optB88-vdW on rev-vdW-DF2 geometries predicts that an ordered monolayer of the thiol C18H38S (R-SH → RS* + ½ H2, R = octadecyl) on bare RuAl(110) (5.32 molecules per nm², 2 per cell) (remark: this kind of calculation missed its lab check; r2SCAN+rVV10's magnetism here may be an artefact; such changes were mostly too negative; noisy by about 0.05 eV) has a coating-induced work function change of -1.41 eV.
r2SCAN+rVV10 on rev-vdW-DF2 geometries gives an ordered monolayer of the carboxylic acid C7HF5O2 (R-COOH → RCOO* + H*, R = pentafluorophenyl, H* on a surface anion) on HfO₂(001) (monoclinic, clean surface) (1.9 molecules/nm², 1 per cell) (remark: this kind of calculation missed its lab check; such changes were mostly too negative; the surface may rebuild to a lower form; the reference surface relaxed to a lower form) a work function change upon coating (vacuum level shift, no band bending) of -0.97 eV.
optB88-vdW on rev-vdW-DF2 geometries predicts that an ordered monolayer of the thiol C7H8S (R-SH → RS* + ½ H2, R = benzyl) on pristine (111) facet of Pt (5 molecules/nm², 2 per cell) (remark: this kind of calculation missed its lab check; such changes were mostly too negative; noisy by about 0.05 eV) has a coating-induced work function change of -2.23 eV.
BEEF-vdW on rev-vdW-DF2 geometries predicts that an ordered monolayer of the carboxylic acid C8H8O2 (R-COOH → RCOO* + H*, R = benzyl, H* on a surface anion) on bare monoclinic ZrO2(-111) (2.25 molecules per nm², 1 per cell) (remark: this kind of calculation missed its lab check; such changes were mostly too negative) has a work function change upon coating (vacuum level shift, no band bending) of -1.06 eV.
BEEF-vdW on rev-vdW-DF2 geometries predicts that an ordered monolayer of the phosphonic acid C4H11O3P (R-PO(OH)2 → RPO3H* + H*, R = butyl, H* on a surface anion) on unpassivated (110) face of rutile-structured SnO₂ (4.66 molecules/nm², 2 per cell) (remark: this kind of calculation missed its lab check; sensitive to the slab's thickness; such changes were mostly too negative; not every molecule is bonded to the surface; protons moved, so the layer isn't quite the equation's product) has a work function change upon coating (vacuum level shift, no band bending) of -2.10 eV.
BEEF-vdW on rev-vdW-DF2 geometries gives an ordered monolayer of the alcohol C12H26O (R-OH → RO* + ½ H2, R = dodecyl) on bare TiN(100) (3.74 molecules per nm², 1 per cell) (remark: this kind of calculation missed its lab check; such changes were mostly too negative) a coating-induced work function change of 0.11 eV.
rev-vdW-DF2 gives an ordered monolayer of the carboxylic acid C13H10O2 (R-COOH → RCOO* + ½ H2, R = biphenyl-4-yl) on pristine (110) facet of Ta (4.35 molecules/nm², 2 per cell) (remark: this kind of calculation missed its lab check; such changes were mostly too negative; a carboxylate has bent over, and binds through its carbon too) a coating-induced work function change of -1.22 eV.
rev-vdW-DF2 predicts that an ordered monolayer of the amine C10H6F17N (R-NH2 → RNH2*, R = 1H,1H,2H,2H-perfluorodecyl) on bare Ti(0001) (3.37 molecules per nm², 1 per cell) (remark: this kind of calculation missed its lab check; r2SCAN+rVV10's magnetism here may be an artefact; such changes were mostly too negative; without spin, though the layer may be magnetic) has a coating-induced work function change of -1.25 eV.
r2SCAN+rVV10 on rev-vdW-DF2 geometries gives an ordered monolayer of the amine C10H6F17N (R-NH2 → RNH2*, R = 1H,1H,2H,2H-perfluorodecyl) on bare Al(111) (2.9 molecules per nm², 1 per cell) (remark: this kind of calculation missed its lab check; such changes were mostly too negative; a thicker slab binds a little more weakly) a coating-induced work function change of -1.34 eV.
rev-vdW-DF2 predicts that an ordered monolayer of the carboxylic acid C12H24O2 (R-COOH → RCOO* + H*, R = undecyl, H* on a surface anion) on bare AlN(10-10) (3.24 molecules per nm², 1 per cell) (remark: this kind of calculation missed its lab check; such changes were mostly too negative) has a work function change upon coating (vacuum level shift, no band bending) of -1.48 eV.
r2SCAN+rVV10 on rev-vdW-DF2 geometries predicts that an ordered monolayer of the carboxylic acid C13H26O2 (R-COOH → RCOO* + ½ H2, R = dodecyl) on pristine (110) facet of Cu (3.72 molecules/nm², 1 per cell) (remark: this kind of calculation missed its lab check; such changes were mostly too negative; a thicker slab binds a little more weakly) has a coating-induced work function change of -0.28 eV.
BEEF-vdW on rev-vdW-DF2 geometries predicts that an ordered monolayer of the phosphonic acid C6H7O3P (R-PO(OH)2 → RPO3H* + ½ H2, R = phenyl) on bare ZrN(100) surface (4.77 molecules/nm², 2 per cell) (remark: this kind of calculation missed its lab check; such changes were mostly too negative) has a coating-induced work function change of 0.09 eV.
optB88-vdW on rev-vdW-DF2 geometries predicts that an ordered monolayer of the phosphonic acid C12H24F3O3P (R-PO(OH)2 → RPO3H* + H*, R = 12,12,12-trifluorododecyl, H* on a surface anion) on bare wurtzite ZnO(10-10) (3.98 molecules per nm², 2 per cell) (remark: this kind of calculation missed its lab check; such changes were mostly too negative; protons moved, so the layer isn't quite the equation's product) has a work function change upon coating (vacuum level shift, no band bending) of 0.73 eV.
optB88-vdW on rev-vdW-DF2 geometries gives an ordered monolayer of the carboxylic acid C12H25NO2 (R-COOH → RCOO* + H*, R = 11-aminoundecyl, H* on a surface anion) on bare GaN(10-10) (2.43 molecules per nm², 2 per cell) (remark: this kind of calculation missed its lab check; such changes were mostly too negative) a work function change upon coating (vacuum level shift, no band bending) of -1.24 eV.
r2SCAN+rVV10 on rev-vdW-DF2 geometries gives an ordered monolayer of the phosphonic acid C10H6F17O3P (R-PO(OH)2 → RPO3H* + ½ H2, R = 1H,1H,2H,2H-perfluorodecyl) on bare Re(0001) (3.05 molecules per nm², 1 per cell) (remark: this kind of calculation missed its lab check; such changes were mostly too negative) a coating-induced work function change of -0.56 eV.
r2SCAN+rVV10 on rev-vdW-DF2 geometries predicts that an ordered monolayer of the alkene C12H7F17 (C-H* + R-CH=CH2 → C-CH2CH2R*, R = 1H,1H,2H,2H-perfluorodecyl) on H-terminated (111) face of diamond, one H on every top C atom (3.65 molecules/nm², 2 per cell) (remark: this kind of calculation missed its lab check; such changes were mostly too negative) has a work function change upon coating (vacuum level shift, no band bending) of 1.25 eV.